DFT results

Task: estimate the r2SCAN+rVV10 result for AcTcGe (actinium technetium germanide) (space group P4/nmm).
Answer: magnetization M 0.0 μ_B/atom

Q: What does HSE06 give for Rb2PdN2O4Cl2 (space group Cmce)?
A: The calculated min. direct gap is 3.67 eV, the D_calc is 3.04 g cm⁻³ and the ΔE vs. competing phases is 58 meV per atom.

Q: What does r2SCAN give for intermetallic V3Zn2Ga2Al5 (space group I4/mmm)?
A: The calculated band-gap energy is 0.0 eV.

Task: estimate the DD-RSH-CAM, with the vacuum from r2SCAN+rVV10 result for the (0001) surface plane of K3Ag3As2 (potassium silver arsenide) (space group R-3m).
Answer: depth of the valence band maximum below the vacuum level from DD-RSH-CAM 3.15 eV and electron affinity χ calculated with DD-RSH-CAM 1.10 eV

Q: What does r2SCAN give for intermetallic Pu2Ni3Al (space group R-3m)?
A: The formation energy per atom is -0.4 eV per atom.

Q: What does r2SCAN+rVV10 give for the (101) surface plane of BaIrGe3 (barium iridium germanide) (space group I4mm)?
A: The surface energy γ is 1.1 J/m^2.

Q: What does HSE06 give for Cs2TiI6 (space group Fm-3m)?
A: The calculated min. direct gap is 1.82 eV.

Task: estimate the r2SCAN result for the (0001) surface plane of KZr3Se4 (potassium zirconium selenide) (space group P-6m2).
Answer: surface energy γ 0.5 J/m^2

Task: estimate the HSE (33% exact exchange) defect energies in mass action result for ZnTe grown at 1000 °C (anion share 0.9) with Cu at a doping level of 10^20.7 cm⁻³.
Answer: log₁₀ of the hole density in cm⁻³ 20.17, log10 of the compensating charge density in e/cm³ 19.42, base-10 logarithm of the equilibrium solubility in cm⁻³ 20.91 and supersaturation Δμ -0.0341 eV

Q: What does HSE06 give for Zn3BeS4 (zinc beryllium sulfide) (space group R3m)?
A: The calculated band-gap energy is 3.9 eV.

Q: What does PBE give for the (001) surface of PtBe (space group Cmcm)?
A: The WF is 5.1 eV.

Task: estimate the r2SCAN+rVV10 result for a (110)-oriented intermetallic NbRuBi surface (space group F-43m).
Answer: surface energy γ 1.9 J/m^2

Task: estimate the the study of a defect (r2SCAN+rVV10, against HSE06's band edges) result for H_i in AgTe3I (space group Pmna).
Answer: defect formation energy (DFE) with EF at the center of the band gap, under defect-favoring growth conditions 1.85 eV

Task: estimate the r2SCAN result for TlPO4 (space group Pnma).
Answer: magnetization M 0.0 μ_B/atom

Task: estimate the VASP (PBE) with the Peierls-Nabarro model result for Mo-30W (ε_glide = −1%).
Answer: unstable stacking fault energy 1.87 J/m^2, shear modulus ½(C_11 − C_12) 160 GPa and Peierls stress σP 4.40 GPa

Task: estimate the r2SCAN result for BaBe3O4 (space group R3).
Answer: D_calc 4.33 g cm⁻³ and atomization energy per atom 5.96 eV per atom